crystal	system	method	remark	result
aqueous cleavage of the Si-O bond of Si(OH)3-OPO(OH)2 (a cluster model of phosphosilicate glass) by HF with H3PO4	microsolvated by 3 additional H2O, c(preassociated etchant) = 1 mol/L, associative path	ωB97M-V/SMD//B3LYP-D4	this method missed its lab check	Eel(reactant complex) − Eel(separated reactants) -81.3 kJ/mol; ΔEel(separated reactants → TS1, Si–F formation + 2 H transfers) -43.8 kJ/mol; ΔE_elec of the intermediate (adduct) vs. separated reactants -93.9 kJ/mol; ΔE_elec of the Si–O bond-breaking transition state TS2 vs. separated reactants -71.4 kJ/mol; product complex (PC) electronic energy relative to infinitely separated reactants -101.5 kJ/mol
bare amorphous Al2O3	surface O atom (bonded to 3 Al; 1.3 Å below the adsorbate-free surface's top heavy atom) beside intact adsorbed MeOH, coverage 0.90 per nm²	r2SCAN+rVV10	one small patch, and a learned potential made the glass; at best metastable, as a reacted form is lower	shortest O–Al bond length 1.71 Å; maximum O–Al bond length 2.06 Å